When the (100) surface of ScRuPtSn (I-4m2) (4.3 Å film) is calculated with r2SCAN+SOC, the specific surface energy is 1.5 J m⁻².

We ran r2SCAN+rVV10 on iron at the germanium position (Fe_Ge) in orthorhombic CuGeO3 (Pmma) (substitution level 1/6) (remark: not the ground state) and found that its total spin moment per cell is 10 μ_B and its maximum spin magnetic moment on a single atom is 3.805 μ_B.

When PtSSe (Cm) is calculated with HSE06+D3, the volume is 20 Å³/atom.

We ran SevenNet-l3i5 (machine-learned potential) on the PtCu2Al(100) surface (I-4m2) (7.5 Å thick film) and found that its specific surface energy is 1.6 J m⁻².

When Ga5P2Sb3 (Imm2) is calculated with r2SCAN+D3(BJ)-ATM, the volume is 25 Å³/atom.

We ran r2SCAN on Y8GaAl2 (P-1) and found that its lattice constant a is 5.047 Å, its lattice parameter b is 6.717 Å and its c-axis length is 9.768 Å.

We ran PBEsol on a neutral native calcium interstitial (Ca_i) in Ca2HfPt7P3 (I-4m2) (pure-element reservoirs, 26-atom supercell) and found that its ΔEf is 0.8 eV.

When cobalt at the palladium position (Co_Pd) in PdNi4AlP (P4/mmm) (substitution level 1/4) is calculated with HSEsol (remark: doubtful: the average over energy may be far from the value at the Fermi level itself, and can even change the other way), the D(E) averaged from about 0.4 eV below to about 0.4 eV above EF is 0.174 states/eV per atom.